First-principles data

crystal  case  functional  remark  result
amorphous InGaZnO4 generated with a cooling rate of 3 K/ps  interstitial H (charge 0; as H on metal; nearest metals Zn at 1.8 Å, Ga at 2.7 Å, Zn at 2.8 Å, Ga at 3.1 Å and Ga at 3.2 Å)  r2SCAN meta-GGA  not checked against measurements; a learned potential made the glass; this form is never the stable one in HSE06  standard deviation of the complete electron paramagnetic resonance line shape from hyperfine coupling to indium, gallium and hydrogen nuclei 20.9 mT; residual In, Ga and H hyperfine-induced ESR width without the dominant nucleus (SD of the full spectrum about its centre) 3.0 mT; participation ratio (PR) of the spin density as a fraction of a roughly 170-atom cell 0.024
amorphous In-Ga-O with In:Ga = 2:1  O vacancy (charge +1; the missing O was bonded to 1 In and 2 Ga; nearest metals Ga at 1.8 Å, Ga at 2.1 Å, In at 2.3 Å, In at 3.1 Å and In at 3.5 Å)  r2SCAN meta-GGA  not checked against measurements; a learned potential made the glass; it may ionize in a larger cell; this form is never the stable one in HSE06  standard deviation of the complete electron paramagnetic resonance line shape from hyperfine coupling to indium, gallium and hydrogen nuclei 109.8 mT; residual In, Ga and H hyperfine-induced ESR width without the dominant nucleus (SD of the full spectrum about its centre) 62.2 mT; participation ratio (PR) of the spin density as a fraction of a roughly 180-atom cell 0.048
amorphous mixed oxide of indium, gallium and zinc in the atomic proportions 5:1:6  O vacancy (charge +1; the missing O was bonded to 1 In, 1 Ga and 1 Zn; nearest metals Ga at 1.8 Å, Zn at 2.1 Å, In at 2.4 Å, Zn at 3.3 Å and Zn at 3.8 Å)  HSE06 on r2SCAN geometries  not checked against measurements; a learned potential made the glass; it may ionize in a larger cell; this form is never the stable one in HSE06  standard deviation of the complete electron paramagnetic resonance line shape from hyperfine coupling to indium, gallium and hydrogen nuclei 97.1 mT; residual In, Ga and H hyperfine-induced ESR width without the dominant nucleus (SD of the full spectrum about its centre) 8.8 mT; participation ratio (PR) of the spin density as a fraction of a roughly 160-atom cell 0.031
Ga2O3 in the amorphous phase  O vacancy holding one H (charge 0; with one electron trapped on metals)  r2SCAN meta-GGA  not checked against measurements; a learned potential made the glass; such forms are almost never the stable ones; some sites may ionize in a larger cell  SD of the complete ESR hyperfine pattern from In, Ga and H (23-site average) 109.4 mT; total In, Ga and H hyperfine broadening of the ESR signal (1σ), lowest of 23 sites 40.1 mT; total In, Ga and H hyperfine broadening of the ESR signal (1σ), highest of 23 sites 181.7 mT; 1σ spread over 23 sites in the rms width of the full EPR spectrum due to In, Ga and H hyperfine splittings 40.1 mT
amorphous mixed oxide of indium, gallium and zinc in the atomic proportions 1:3:6  O vacancy (charge +1; the missing O was bonded to 1 Ga and 2 Zn; nearest metals Ga at 1.6 Å, Zn at 1.7 Å, Zn at 2.6 Å, Ga at 3.0 Å and Zn at 3.7 Å)  r2SCAN meta-GGA  not checked against measurements; a learned potential made the glass; this form is never the stable one in HSE06  standard deviation of the complete electron paramagnetic resonance line shape from hyperfine coupling to indium, gallium and hydrogen nuclei 36.0 mT; residual In, Ga and H hyperfine-induced ESR width without the dominant nucleus (SD of the full spectrum about its centre) 0.7 mT; participation ratio (PR) of the spin density as a fraction of a roughly 150-atom cell 0.050
amorphous Ga-Zn-O with Ga:Zn = 2:1  O vacancy holding one H (charge 0; as H on metal; the missing O was bonded to 2 Ga and 1 Zn; nearest metals Ga at 1.7 Å, Ga at 2.1 Å, Zn at 2.2 Å, Ga at 3.1 Å and Ga at 3.3 Å)  r2SCAN meta-GGA  not checked against measurements; a learned potential made the glass; it may ionize in a larger cell; this form is never the stable one in HSE06  standard deviation of the complete electron paramagnetic resonance line shape from hyperfine coupling to indium, gallium and hydrogen nuclei 132.9 mT; residual In, Ga and H hyperfine-induced ESR width without the dominant nucleus (SD of the full spectrum about its centre) 3.1 mT; participation ratio (PR) of the spin density as a fraction of a roughly 170-atom cell 0.029
amorphous Ga-Zn-O with Ga:Zn = 1:1  O vacancy (charge +1; the missing O was bonded to 2 Ga and 1 Zn; nearest metals Ga at 1.8 Å, Zn at 2.1 Å, Ga at 2.6 Å, Zn at 3.2 Å and Ga at 3.5 Å)  LAK on r2SCAN geometries  not checked against measurements; a learned potential made the glass; this form is never the stable one in HSE06  standard deviation of the complete electron paramagnetic resonance line shape from hyperfine coupling to indium, gallium and hydrogen nuclei 93.4 mT; residual In, Ga and H hyperfine-induced ESR width without the dominant nucleus (SD of the full spectrum about its centre) 3.9 mT; participation ratio (PR) of the spin density as a fraction of a roughly 160-atom cell 0.035
amorphous mixed oxide of indium, gallium and zinc in the atomic proportions 2:1:1  O vacancy holding one H (charge 0; as H on metal; the missing O was bonded to 3 In and 1 Ga; nearest metals In at 1.8 Å, In at 2.4 Å, Ga at 2.5 Å, In at 3.5 Å and In at 3.6 Å)  r2SCAN meta-GGA  not checked against measurements; a learned potential made the glass; this form is never the stable one in HSE06  standard deviation of the complete electron paramagnetic resonance line shape from hyperfine coupling to indium, gallium and hydrogen nuclei 42.9 mT; residual In, Ga and H hyperfine-induced ESR width without the dominant nucleus (SD of the full spectrum about its centre) 17.9 mT; participation ratio (PR) of the spin density as a fraction of a roughly 170-atom cell 0.041
amorphous In-Ga-Zn oxide (In:Ga:Zn = 3:1:1)  interstitial H (charge 0; as H on metal; nearest metals Zn at 1.7 Å, Zn at 2.0 Å, In at 2.9 Å, In at 3.0 Å and In at 3.2 Å)  HSE06 on r2SCAN geometries  not checked against measurements; a learned potential made the glass; the structure isn't a minimum in HSE06; this form is never the stable one in HSE06  standard deviation of the complete electron paramagnetic resonance line shape from hyperfine coupling to indium, gallium and hydrogen nuclei 20.1 mT; residual In, Ga and H hyperfine-induced ESR width without the dominant nucleus (SD of the full spectrum about its centre) 9.2 mT; participation ratio (PR) of the spin density as a fraction of a roughly 170-atom cell 0.032
amorphous mixed oxide of indium, gallium and zinc in the atomic proportions 1:1:4  O vacancy (charge +1; the missing O was bonded to 1 In, 1 Ga and 2 Zn; nearest metals Ga at 1.8 Å, Zn at 2.2 Å, In at 2.5 Å, Zn at 2.6 Å and Zn at 3.2 Å)  HSE06 on r2SCAN geometries  not checked against measurements; a learned potential made the glass; this form is never the stable one in HSE06  standard deviation of the complete electron paramagnetic resonance line shape from hyperfine coupling to indium, gallium and hydrogen nuclei 68.7 mT; residual In, Ga and H hyperfine-induced ESR width without the dominant nucleus (SD of the full spectrum about its centre) 7.7 mT; participation ratio (PR) of the spin density as a fraction of a roughly 160-atom cell 0.045
amorphous In-Zn-O with In:Zn = 1:1  interstitial H (charge 0; as H on metal; nearest metals Zn at 1.7 Å, Zn at 1.8 Å, In at 2.4 Å, Zn at 3.2 Å and In at 3.3 Å)  r2SCAN meta-GGA  not checked against measurements; a learned potential made the glass; the structure isn't a minimum in HSE06; this form is never the stable one in HSE06  standard deviation of the complete electron paramagnetic resonance line shape from hyperfine coupling to indium, gallium and hydrogen nuclei 12.9 mT; residual In, Ga and H hyperfine-induced ESR width without the dominant nucleus (SD of the full spectrum about its centre) 9.9 mT; participation ratio (PR) of the spin density as a fraction of a roughly 160-atom cell 0.064
amorphous Ga-Zn oxide (Ga:Zn = 1:2)  interstitial H (charge 0; as H on metal; nearest metals Zn at 1.7 Å, Zn at 1.8 Å, Zn at 1.9 Å, Zn at 2.8 Å and Zn at 3.5 Å)  HSE06 on r2SCAN geometries  not checked against measurements; a learned potential made the glass; the structure isn't a minimum in HSE06; this form is never the stable one in HSE06  standard deviation of the complete electron paramagnetic resonance line shape from hyperfine coupling to indium, gallium and hydrogen nuclei 12.4 mT; residual In, Ga and H hyperfine-induced ESR width without the dominant nucleus (SD of the full spectrum about its centre) 0.4 mT; participation ratio (PR) of the spin density as a fraction of a roughly 160-atom cell 0.039
amorphous In-Ga-Zn oxide (In:Ga:Zn = 3:1:2)  O vacancy (charge +1)  HSE06 on r2SCAN geometries  not checked against measurements; a learned potential made the glass; such forms are almost never the stable ones; most sites may ionize in a larger cell; some sites aren't minima in HSE06  SD of the complete ESR hyperfine pattern from In, Ga and H (17-site average) 246.6 mT; total In, Ga and H hyperfine broadening of the ESR signal (1σ), lowest of 17 sites 23.8 mT; total In, Ga and H hyperfine broadening of the ESR signal (1σ), highest of 17 sites 607.3 mT; 1σ spread over 17 sites in the rms width of the full EPR spectrum due to In, Ga and H hyperfine splittings 176.9 mT
amorphous Ga-Zn-O with Ga:Zn = 1:5  O vacancy holding one H (charge 0; with one electron trapped on metals)  LAK on r2SCAN geometries  not checked against measurements; a learned potential made the glass; such forms are almost never the stable ones; some sites may ionize in a larger cell; some sites aren't minima in HSE06  SD of the complete ESR hyperfine pattern from In, Ga and H (11-site average) 37.2 mT; total In, Ga and H hyperfine broadening of the ESR signal (1σ), lowest of 11 sites 1.2 mT; total In, Ga and H hyperfine broadening of the ESR signal (1σ), highest of 11 sites 90.0 mT; 1σ spread over 11 sites in the rms width of the full EPR spectrum due to In, Ga and H hyperfine splittings 34.7 mT
amorphous In-Zn-O with In:Zn = 1:3  interstitial H (charge 0; as H on metal; nearest metals Zn at 1.7 Å, Zn at 1.9 Å, In at 2.1 Å, In at 2.7 Å and Zn at 3.1 Å)  LAK on r2SCAN geometries  not checked against measurements; a learned potential made the glass; the structure isn't a minimum in HSE06; this form is never the stable one in HSE06  standard deviation of the complete electron paramagnetic resonance line shape from hyperfine coupling to indium, gallium and hydrogen nuclei 17.4 mT; residual In, Ga and H hyperfine-induced ESR width without the dominant nucleus (SD of the full spectrum about its centre) 13.0 mT; participation ratio (PR) of the spin density as a fraction of a roughly 150-atom cell 0.068
amorphous In-Ga-O with In:Ga = 1:1  interstitial H (charge 0; as a hydroxyl; nearest metals Ga at 2.4 Å, Ga at 2.6 Å, In at 2.7 Å, In at 2.8 Å and Ga at 2.8 Å)  HSE06 on r2SCAN geometries  not checked against measurements; a learned potential made the glass; this form is never the stable one in HSE06  standard deviation of the complete electron paramagnetic resonance line shape from hyperfine coupling to indium, gallium and hydrogen nuclei 499.0 mT; residual In, Ga and H hyperfine-induced ESR width without the dominant nucleus (SD of the full spectrum about its centre) 43.7 mT; participation ratio (PR) of the spin density as a fraction of a roughly 180-atom cell 0.026
amorphous In-Ga-Zn oxide (In:Ga:Zn = 1:3:2)  interstitial H (charge 0; as H on metal; nearest metals Zn at 1.8 Å, Ga at 1.9 Å, Ga at 2.8 Å, Ga at 2.8 Å and Zn at 3.1 Å)  LAK on r2SCAN geometries  not checked against measurements; a learned potential made the glass; this form is never the stable one in HSE06  standard deviation of the complete electron paramagnetic resonance line shape from hyperfine coupling to indium, gallium and hydrogen nuclei 15.7 mT; residual In, Ga and H hyperfine-induced ESR width without the dominant nucleus (SD of the full spectrum about its centre) 9.0 mT; participation ratio (PR) of the spin density as a fraction of a roughly 170-atom cell 0.037
In2O3 in the amorphous phase  O vacancy (charge +1; the missing O was bonded to 3 In; nearest metals In at 2.0 Å, In at 2.1 Å, In at 2.5 Å, In at 3.4 Å and In at 3.7 Å)  HSE06 on r2SCAN geometries  not checked against measurements; a learned potential made the glass; this form is never the stable one in HSE06  standard deviation of the complete electron paramagnetic resonance line shape from hyperfine coupling to indium, gallium and hydrogen nuclei 245.4 mT; residual In, Ga and H hyperfine-induced ESR width without the dominant nucleus (SD of the full spectrum about its centre) 120.8 mT; participation ratio (PR) of the spin density as a fraction of a roughly 180-atom cell 0.047
amorphous In-Ga oxide (In:Ga = 1:5)  O vacancy (charge +1; the missing O was bonded to 1 In and 2 Ga; nearest metals Ga at 1.8 Å, Ga at 2.0 Å, In at 2.1 Å, Ga at 3.6 Å and Ga at 3.6 Å)  LAK on r2SCAN geometries  not checked against measurements; a learned potential made the glass; this form is never the stable one in HSE06  standard deviation of the complete electron paramagnetic resonance line shape from hyperfine coupling to indium, gallium and hydrogen nuclei 86.3 mT; residual In, Ga and H hyperfine-induced ESR width without the dominant nucleus (SD of the full spectrum about its centre) 44.0 mT; participation ratio (PR) of the spin density as a fraction of a roughly 180-atom cell 0.041